reaction AlH2(NH2)(g) + e⁻ → AlH2⁺(g) + NH2(g) + 2e⁻
functional: r2SCAN-D4//ωB97X-D3(BJ)
remark: not checked against measurements
thermodynamic threshold (T = 0 K): 11.70 eV

the gas-phase dissociative electron attachment e⁻ + SnCl2I2 → SnClI2 + Cl⁻
functional: ωB97M-V//ωB97X-D3(BJ)
remark: not checked against measurements
thermodynamic threshold (T = 0 K): -0.13 eV

the gas-phase dissociative electron attachment e⁻ + RuOBr2 → RuOBr + Br⁻
functional: CCSD(T)//ωB97X-D3(BJ)
remark: not checked against measurements; some of this molecule's thresholds have a large triples correction; a ground state's spin is unsure; spin-contaminated
thermodynamic threshold (T = 0 K): -0.16 eV

gas-phase ion-pair formation e⁻ + AlMe2(NHMe) → AlMe2⁻ + NHMe⁺ (rearranged) + e⁻
functional: r2SCAN-D4//ωB97X-D3(BJ)
remark: not checked against measurements
thermodynamic threshold (T = 0 K): 9.54 eV